We ran DFT (r2SCAN) on a neutral C monovacancy (V_C) in YB₂C [Pbam, orthorhombic] (C-rich regime) and found that its unrelaxed formation energy is 3.37 eV.
When a neutral Sb monovacancy (V_Sb) in Ga₄SnSb₂Te [I4̄2m, tetragonal] (Sb-rich regime) is calculated with r²SCAN+rVV10 (remark: ends as Ga on Sb's site beside a vacancy of Ga), the formation energy is 2.5 eV.
When substitutional W on the Mo site (W_Mo) in molybdenum ditelluride (MoTe₂) [P6̄m2, hexagonal] (2h site at (1/3, 2/3, 0.32), under growth conditions most favorable to the defect) is calculated with r²SCAN+rVV10 with HSE06 band edges (remark: further charges may be stable), the formation energy with Fermi level at valence band top (charge 0) is 0.14 eV.
When a Mg antisite on the Hf site (Mg_Hf) in MgHf₂O₅ [Cmcm, orthorhombic] is calculated with r²SCAN with HSE06 band edges (remark: further charges may be stable), the zero phonon line (electron capture at charge -1) is 4.58 eV, the relaxation energy (electron capture at charge -1) is 1.43 eV, the mean phonon energy (electron capture at charge -1) is 53 meV, the lower bound on the Huang Rhys factor (electron capture at charge -1) is 26.8, the classical barrier to nonradiative capture (electron capture at charge -1) is 1.74 eV and the emission peak if radiative (electron capture at charge -1) is 3.15 eV.
We ran DFT (r2SCAN) on V_Hf-mediated In_Hf diffusion in monoclinic hafnium oxide (charge state -5) (remark: The guest and the vacancy have formal charges of one sign, so they may repel, and be kept together only by the definition) and found that its migration barrier (along [0 0 1]) is 2.92 eV, its top of the highest hop in which the guest moves is 1.10 eV, its upper bound on the migration barrier (within the (1 0 0) plane) is 2.98 eV and its upper bound on the migration barrier (in all three dimensions) is 3.83 eV.
We ran DFT (r2SCAN) on a dilute Al solute in ScHf₄N₅ [I4/m, tetragonal] (remark: it replaces Hf) and found that its heat of solution at saturation is 1.58 eV and its change of volume is -5.2 Å³ per solute atom.
We ran DFT (r2SCAN) on a (001)-oriented surface of AgCuIn₂S₄ [I4̄2m, tetragonal] (top layer half a plane of AgCu, then 2 S, from the bulk band edges) and found that its ionization energy is 5.1 eV.
We ran r²SCAN with HSE06 band edges on interstitial Ge (Geᵢ) in alpha-germanium (at the allowed chemical potentials that minimize its formation energy) and found that its formation energy with Fermi level at valence band top (charge +2) is 3.34 eV, its formation energy with Fermi level at valence band top (charge +1) is 3.87 eV, its formation energy with Fermi level at valence band top (charge 0) is 3.84 eV, its formation energy with Fermi level at valence band top (charge -1) is 4.72 eV and its formation energy with Fermi level at valence band top (charge -2) is 6.21 eV.
When a defect pair of substitutional Sn on the Ga site and substitutional Sn on the Ga site (Sn_Ga–Sn_Ga) in IGZO (InGaZnO₄) [P2/m, monoclinic] (alloy with ordered site occupancy) is calculated with PBE0, the binding energy (positive if they attract) (Sn_Ga(+1) + Sn_Ga(+1) → Sn_Ga–Sn_Ga(+2)) is -0.44 eV.
We ran DFT (r2SCAN) on a self-trapped electron in BaDy2PdO5 [P4/mbm] and found that its trapping energy is 0.88 eV, its level below conduction band is 1.86 eV, its distortion energy is 0.98 eV and its hopping barrier is 0.40 eV.
When the (010) surface of CaV2O6 [C2/m] (ending in CaV2O6 over CaV2O6, from the bulk band edges) is calculated with DFT (r2SCAN), the electron affinity is 4.4 eV.
We ran hybrid DFT (HSE06) on a vacancy of Si next to interstitial Li in α-quartz SiO2 [P3221] (remark: the host may rearrange around v_Si–Li_i(0)) and found that its binding energy (positive if they attract) (between neutral defects) is 5.47 eV.
We ran DFT (r2SCAN) on B on C's site next to Ge on Si's site in 4H-SiC [P63mc] and found that its binding energy (positive if they attract) (B_C(+1) + Ge_Si(0) → B_C–Ge_Si(+1)) is 0.20 eV, its binding energy (positive if they attract) (B_C(0) + Ge_Si(0) → B_C–Ge_Si(0)) is 0.19 eV and its binding energy (positive if they attract) (B_C(-1) + Ge_Si(0) → B_C–Ge_Si(-1)) is 0.17 eV.
We ran r²SCAN with HSE06 band edges on a F monovacancy (V_F) in Rb₂PdF₆ [Fm3̄m, cubic] (at the allowed chemical potentials that minimize its formation energy) and found that its formation energy with Fermi level in mid gap is 0.71 eV.
We ran DFT (r2SCAN) on a dilute Cr solute in 3C-silver (remark: it replaces Ag) and found that its heat of solution from its element is 0.70 eV, its heat of solution at saturation is 0.70 eV, its change of volume is -0.6 Å³ per solute atom and its solute moment is 4.0 μB.
When a (201̄)-oriented surface of Pt₂SnSe₆ [C2/m, monoclinic] (top layer Se, then 2 Se, from the bulk band edges) is calculated with hybrid DFT (HSE06), the electron affinity is 4.5 eV.
We ran r²SCAN with HSE06 band edges on a Zr monovacancy (V_Zr) in PZT 75/25 (Pb₄Zr₃TiO₁₂) [P1, triclinic] (1a site, fractional coordinates 0.14, 0.69, 0.37, growth limit where the defect forms most readily) and found that its formation energy with Fermi level in mid gap is -0.06 eV.
When the (010) surface of SnB4S7 [Pmn21] (ending in Sn over B2S2) is calculated with DFT (r2SCAN), the computed gap at face is 1.71 eV.
When a (011̄2)-oriented surface of GaAlO₃ [R32, rhombohedral] (top layer 2 O, then GaAl) is calculated with DFT (r2SCAN), the filled surface states above valence top is 0.47 eV, the empty surface states below conduction bottom is 0.54 eV and the tensile surface stress averaged over directions is 0.8 N/m.
We ran r²SCAN with HSE06 band edges on interstitial Ho in PrHo3S6 [P21/m] (in the growth that favours it most) (remark: further charges may be stable) and found that its formation energy with Fermi level at valence band top (charge +3) is -2.78 eV.
We ran r²SCAN with HSE06 band edges on O on Si's site in Ca3SiO [Pnma] (in the growth that favours it most) (remark: further charges may be stable) and found that its formation energy with Fermi level in mid gap is 2.47 eV.
We ran hybrid DFT (HSE06) on a random alloy of Fe₀.₅Al₀.₅F₃ [R3̄c, rhombohedral] and found that its computed band gap is 5.5 eV.
We ran DFT (r2SCAN) on the (001) surface of Sr4V3O10 [I4/mmm] (ending in O over Sr) and found that its tensile surface stress averaged over directions is 1.0 N/m.
We ran hybrid DFT (HSE06) on Na on Zn's site next to a vacancy of O in wurtzite ZnO [P63mc] (remark: a level of Na_Zn may be missing) and found that its binding energy (positive if they attract) (Na_Zn(-1) + v_O(+2) → Na_Zn–v_O(+1)) is 1.31 eV and its binding energy (positive if they attract) (Na_Zn(-1) + v_O(0) → Na_Zn–v_O(-1)) is 0.24 eV.
We ran DFT (r2SCAN) on the (001) surface of Sc5AsS4 [Immm] (ending in half a plane of ScS over ScS, ScS and ScS) and found that its work function is 2.6 eV.
When Cu₂TiS₃ [P2₁/m, monoclinic] is calculated with r²SCAN+rVV10, the energy above hull is 80 meV/atom, the cohesive energy is 4.58 eV/atom and the density is 4.20 g/cm³.
We ran DFT (r2SCAN) on a (100)-oriented surface of MnCoAl₂ [P4/mmm, tetragonal] (top layer CoAl, then MnAl and, on the other side, top layer MnAl, then CoAl) and found that its mean surface energy is 1.89 J/m² and its mean tensile surface stress averaged over directions is 1.5 N/m.
We ran r²SCAN with HSE06 band edges on an As antisite on the S site (As_S) in ZnGaAsS [R3m, rhombohedral] (at the allowed chemical potentials that minimize its formation energy) and found that its formation energy with Fermi level in mid gap is -0.33 eV.
We ran DFT (r2SCAN) on a (110)-oriented surface of Sc₅Rh₂In₄ [Pbam, orthorhombic] (top layer In, then Sc) and found that its work function is 3.5 eV.
We ran DFT (r2SCAN) on a random alloy of ZrGe₀.₅Si₀.₅O₄ [I4₁/a, tetragonal] and found that its mixing energy is 4.3 meV/atom, its interaction parameter is 0.102 eV per shared site, its density is 5.59 g/cm³ and its volume above Vegard's law is 0.1 %.
When Ba₂BiIrO₆ [P1̄, triclinic] is calculated with DFT (r2SCAN), the computed least direct gap is 0.25 eV and the computed band gap with spin-orbit coupling is 0.13 eV.
When interstitial P (Pᵢ) in In₂AsP [P4̄m2, tetragonal] is calculated with r²SCAN+rVV10 with HSE06 band edges, the zero phonon line (hole capture at charge 0) is 0.66 eV and the relaxation energy (hole capture at charge 0) is 0.63 eV.